DFT results

Formula; Symmetry; Case; Method; Remark; Result
an As dangling bond (backed by one Al, one Ga and one In) near the interface of Al2O3 on As-terminated In0.5Ga0.5As(001); -; 1.1 Å into the In0.5Ga0.5As from interface 1, the upper As-terminated (001) face of In0.5Ga0.5As against Al2O3, total charge +1, reaction: As-H → bare As + H in a nearby bond; r2SCAN; "one path at one site in one model; the bonds that change differ from those named; may include a change elsewhere in the stack; only H's modes are counted; not checked against measurements"; "zero-point correction to the forward barrier (with hydrogen) -0.111 eV; zero-point correction to the forward barrier (with deuterium) -0.078 eV; zero-point correction to the reverse barrier (with hydrogen) -0.098 eV; zero-point correction to the reverse barrier (with deuterium) -0.070 eV; zero-point correction to the reaction energy (with hydrogen) -0.012 eV; zero-point correction to the reaction energy (with deuterium) -0.009 eV"
β-gallia; -; H_O defect, threefold-coordinated O site (two tetrahedral Ga neighbors), +1 charge state; HSE06; -; "distance from H to Ga (the 2 nearest Ga) 1.74 Å; stretching force constant between H and Ga (the 2 nearest Ga) 2.5 eV/Å²; distance from H to Ga (the 3rd nearest Ga) 2.49 Å; stretching force constant between H and Ga (the 3rd nearest Ga) -0.8 eV/Å²"
ferroelectric orthorhombic hafnium dioxide; -; N_O-V_O associate, ground-state structure at each charge state q; HSE06; "the supercell may bias an open shell's anisotropy; not checked against measurements"; "slope of the formation energy with tensile biaxial strain in the (001) plane (charge 0) 37 meV/%; slope of the formation energy with tensile strain under uniaxial stress along [100] (charge 0) 18 meV/%"
gas-phase reaction Al(CH3)3 + Si(OH)3(Si(OH)3) → Al(Si(OH)3)(CH3)2 + Si(OH)3(CH3); -; "second reactant: a molecular model of an oxygen vacancy, which is an Si-Si bond; surface modeled: silica"; CCSD(T)//ωB97X-D3(BJ); "not checked against measurements; the pair has a much lower bound form, so the molecule may stay on the site instead"; reaction enthalpy at 298 K -8.8 kJ/mol
low-density amorphous InGaZnO4 (4.75 g/cm³); -; "In atom (bonded to 5 O; 3.19 Å from the defect) at interstitial H (charge +1; as a hydroxyl; nearest metals Ga at 2.4 Å, Zn at 2.6 Å, Ga at 3.2 Å, In at 3.2 Å and Ga at 3.4 Å)"; LAK on r2SCAN geometries; "such values missed their lab check, which had only other elements; a learned potential made the glass; includes a lasting rearrangement of the glass"; quadrupole coupling C_Q of ¹¹⁵In 304 MHz
model 2 of the a-SiO2/a-InGaZnO4 interface with a nearby oxygen vacancy; -; z = 3.4 Å into amorphous InGaZnO4, with z = 0 at interface 2; HSE06; "one site in one model; a metastable level; the glass itself may hold the carrier; this method missed its lab check"; transition level above valence band of amorphous InGaZnO4 (+1/0) 2.06 eV
AlMe3 adsorbed on β-Si3N4(0001) with 6.0 OH and 6.0 NH per nm²; -; not dissociated, surface concentration 0.67E14 cm-2; ωB97M-V//r2SCAN+rVV10; "not checked against measurements; the surface is metastable, as it has a lower form"; adsorption energy (against half a free Al2Me6 molecule) -0.70 eV
Mg–Cl pair (neutral atoms, isolated); -; lowest-lying electronic state obtained; scalar-relativistic r2SCAN; -; "highest occupied orbital energy (0.4 Å apart) -6.22 eV; highest occupied orbital energy (0.45 Å apart) -4.41 eV; highest occupied orbital energy (0.5 Å apart) -4.36 eV; highest occupied orbital energy (0.6 Å apart) -4.22 eV; highest occupied orbital energy (0.7 Å apart) -3.77 eV; highest occupied orbital energy (0.8 Å apart) -3.39 eV"
Ga(CH3)3/Cu2O(111) (clean surface); -; not dissociated, surface concentration 0.81E14 cm-2; RPBE-D3//r2SCAN+rVV10; "not checked against measurements; partly dissociated, with a bond stretched by over 18%; at best metastable, as a reacted form is lower in r2SCAN+rVV10"; adsorption energy (negative if bound) -1.78 eV
amorphous Ta2O5 surface with an OH density of 4.7 nm⁻²; -; reaction O-H* + MoOF4 → O-MoOF3* + HF, surface cell area 1.27 nm², p = 10 Pa; transition-state theory on rev-vdW-DF2//r2SCAN+rVV10; "this method missed its lab check on sticking probabilities; a lower path may exist; a proton moves first, over the path's highest saddle; includes a surface proton's move; one patch of a glass that a learned potential made; the slab has a lower form; with estimated vibrations"; "Arrhenius activation energy of the reaction from the adsorbed state (250 °C) 0.47 eV; log10 of the rate constant of the reaction from the adsorbed state in s⁻¹ (250 °C) 7.7"
Zn grown pseudomorphically on Ag(111); -; 3 ML film; r2SCAN+rVV10; -; "work function 4.52 eV; shortest distance from the first layer to substrate Ag 2.72 Å; Bader charge per atom of the first layer 0.12 e; magnitude of the top layer's Hirshfeld spin moment per atom 0.00 μB"
In-Ga-Zn oxide (amorphous, 2:3:1 metal atomic ratio); -; "Ga atom (neighbours O at 1.83, 1.89, 1.94 and 2.31 Å; H at 1.61 Å; nearest metal Ga at 2.90 Å; 1.61 Å from the defect) at interstitial H (charge -1; as H on metal; nearest metals Ga at 1.6 Å, Zn at 1.7 Å, Ga at 2.5 Å, Ga at 3.0 Å and In at 3.0 Å)"; HSE06 ΔSCF on r2SCAN geometries; "not checked against measurements; a learned potential made the glass; usually not the lowest form at this charge; includes a lasting rearrangement of the glass; without the cell's charged background, about 0.2 eV higher per unit of positive charge"; core-level Ga 2p binding-energy shift (relative to its element's mean in the defect-free film) -0.47 eV
gaseous RhHF2⁺; -; quartet, cation of: difluorohydridorhodium; r2SCAN-D4//ωB97X-D3(BJ); -; electronic energy of the doublet relative to the quartet 0.56 eV
gaseous TaCl5(thf); -; name: pentachloro(tetrahydrofuran)tantalum; binary-encounter-Bethe (BEB) theory on Hartree-Fock orbitals with an ωB97M-V threshold; "not checked against measurements; its ionization threshold is unsure; Hartree-Fock's electronic state may differ from DFT's"; "electron-impact ionization rate coefficient (Maxwellian electrons, kT = 2 eV) 3.8e-16 m³/s; electron-impact ionization rate coefficient (Maxwellian electrons, kT = 3 eV) 4e-15 m³/s; electron-impact ionization rate coefficient (Maxwellian electrons, kT = 5 eV) 3.2e-14 m³/s; electron-impact ionization rate coefficient (Maxwellian electrons, kT = 10 eV) 1.8e-13 m³/s"
HgTl; Pm-3m; r2SCAN structure; HSE06 + Boltzmann transport with a constant mean free path; the same calculation in r2SCAN missed its lab check; "apparent carrier density from the size of the mean Hall coefficient at 295 K 2.40 ×10²² cm⁻³; Hall mobility at 295 K per nm of mean free path 2.92 cm²/(V s)"
surface-bound CH3CCHC(CH3)O on silicon-terminated CoSi2(111); -; -; r2SCAN+rVV10//rev-vdW-DF2; the same calculation in rev-vdW-DF2 missed its lab check; formation energy (against CH4(g), H2O(g) and H2(g)) 4.82 eV
fluorinated monoclinic ZrO2(-111), with 18.0 F per nm²; -; ligand transfer F* + SiCl2(CH3)2 → Cl* + SiFCl(CH3)2, which hands Cl to a top Zr atom (originally bonded to 5 F and 3 O), 1.33 nm² cell; r2SCAN+rVV10; "not checked against measurements; the starting site has a lower form; the surface is metastable, as it has a lower form"; "adsorption energy before reaction (negative if bound) -0.56 eV; reaction energy (from the separated reactants to the adsorbed products, before desorption) -0.49 eV; reaction energy (from the separated reactants to the separated products, in the surface's lowest form found) -0.07 eV"
α-quartz SiO2; P3221; Ir on Si's site, net spin 3 μB at charge 0 and 2 μB at charge -1, in a metastable form at charge -1; DD-r2SCAN; such values missed their lab check; "vertical emission energy if radiative (electron capture at charge 0) 3.63 eV; vertical photoionization energy (electron release from charge -1) 5.78 eV; vertical emission energy if radiative (hole capture at charge -1) 4.80 eV; vertical photoionization energy (hole release from charge 0) 6.95 eV"
pristine Ru(0001); -; "reaction Ru(EtCp)2 → C14H17Ru* + H* (by C-H scission; Ru(EtCp)2 = bis(ethylcyclopentadienyl)ruthenium) at a full inhibitor layer of hexanethiol (bound by HexSH → C6H13S* + ½ H2; 5.7 per nm²), less one molecule per cell,, surface cell area 1.57 nm², p = 10 Pa"; transition-state theory on rev-vdW-DF2//r2SCAN+rVV10; "not checked against measurements; assumes that the H is carried off; with estimated vibrations"; "log10 of the net rate per site in s⁻¹, ignoring competing reactions (150 °C) -14.9; log10 of the net rate per site in s⁻¹, ignoring competing reactions (250 °C) -12.3; log10 of the net rate per site in s⁻¹, ignoring competing reactions (350 °C) -10.6"
the gas-phase reaction AlCl2(OiPr) → AlCl2(OH) + propene; -; -; transition-state theory on ωB97M-V//PBE0-D3(BJ); not checked against measurements; "log10 of the high-pressure rate constant in s⁻¹ (200 °C) -13.5; log10 of the high-pressure rate constant in s⁻¹ (300 °C) -8.7; log10 of the high-pressure rate constant in s⁻¹ (400 °C) -5.3"
dissociative electron attachment to gas-phase Si(CF3)F2 yielding F⁻ and Si(CF3)F; -; -; CCSD(T)//ωB97X-D3(BJ); not checked against measurements; thermochemical threshold energy at 0 K 1.64 eV
Si–H bond cleavage in Si(OH)2F-H by HF in aqueous solution; -; with 3 extra explicit water molecules and 1 M etchant, via an associative route; PBE0-D3(BJ)/SMD//B3LYP-D4; "this method missed its lab check; the change with temperature is unreliable"; log10 of the Eyring rate per bond in s⁻¹ (80 °C, 1 mol/L of etchant) 1.8
oxidative addition reaction Ir(acac)(CO)2 + Si2H6 → Ir(SiH3)2(acac)(CO)2 in the gas phase; -; acac: acetylacetonate; transition-state theory with Eckart tunneling on ωB97M-V//ωB97X-D3(BJ); "this method missed its lab check on rates; may be far slower at low pressure"; "log10 of the reaction probability per collision (100 °C, high-pressure limit) -15.7; log10 of the reaction probability per collision (200 °C, high-pressure limit) -13.6; log10 of the reaction probability per collision (300 °C, high-pressure limit) -12.1; log10 of the reaction probability per collision (400 °C, high-pressure limit) -11.1"
rock-salt magnesia; -; Ca_Mg defect; HSE06; this charge state isn't settled; "distance from the Ca atom to its nearest neighbour, O (charge 0) 2.21 Å; displacement of the Ca atom from the lattice site (charge 0) 0.00 Å"